HSE predicts that the BaTiPt(100) surface (P4/nmm, #129) (11.3 Å thick) has a DOS near E$_F$ (about ±0.2 eV) of 0.985 states/eV per atom.
GGA-PBEsol predicts that the Pt$_2$AuSn$_6$(10$\bar{1}$0) surface (P$\bar{3}$1m, #162) (5.8 Å thick) has a DOS near E$_F$ (about ±0.2 eV) of 0.446 states/eV per atom.
GGA-PBEsol predicts that a slab model of the (100) surface of LaAgAsF (roughly 8 angstroms thick, using the ordered phase's crystallographic axes, outermost fluorine atoms replaced by chlorine) has a DOS near E$_F$ (about ±0.2 eV) of 0.272 states/eV per atom.
LDA gives a slab model of the (001) surface of ZrIr$_4$Sn$_6$ (roughly 10 angstroms thick, using the ordered phase's crystallographic axes, outermost tin atoms replaced by lead) a DOS near E$_F$ (about ±0.2 eV) of 0.501 states/eV per atom.
HSE predicts that the (010) surface of GaAlAsSb (Cm) (5.3 Å film) has a DOS near E$_F$ (about ±0.2 eV) of 0.259 states/eV per atom.
GAM predicts that Ni3C (P6322) has a DOS near E$_F$ (about ±0.2 eV) of 0.609 states/eV per atom.
LDA gives the InSn(11$\bar{2}$0) surface (P$\bar{6}$m2, #187) (19.4 Å thick) (remark: doubtful) a DOS near E$_F$ (about ±0.2 eV) of 0.586 states/eV per atom.
r²SCAN gives LaGa$_2$Al$_4$ (Cmmm, #65) a DOS near E$_F$ (about ±0.2 eV) of 0.503 states/eV per atom.
r²SCAN+SOC predicts that the PtPb$_2$(100) surface (I4/mcm, #140) (7.0 Å thick) (remark: doubtful) has a DOS near E$_F$ (about ±0.2 eV) of 0.428 states/eV per atom.
HSE gives Mg2Pt (I4/mcm) (remark: doubtful) a DOS near E$_F$ (about ±0.2 eV) of 0.164 states/eV per atom.
GGA-PBEsol gives the (110) surface of TaNi2Ga (Fm-3m) (4.2 Å film) a DOS near E$_F$ (about ±0.2 eV) of 0.702 states/eV per atom.
TM predicts that the Hf$_2$IrSi$_2$(100) surface (Immm, #71) (7.5 Å thick) has a DOS near E$_F$ (about ±0.2 eV) of 0.698 states/eV per atom.